{"compound": "clean silicon (100) surface with p(2×2) dimer buckling", "system": "band of the rock of CH3 bonded to C (mixed with the rock of CH3 bonded to N; rock of CH2 bonded to C and N; the highest in wavenumber of 4 such; one mode per cell) at the reacting site after the step Hf(NEtMe)4 → Hf(NEtMe)3* + NEtMe*, 1.2 nm² surface cell", "method": "r2SCAN+rVV10", "remark": "the product may have lower forms", "harmonic wavenumber [cm-1]": 1227}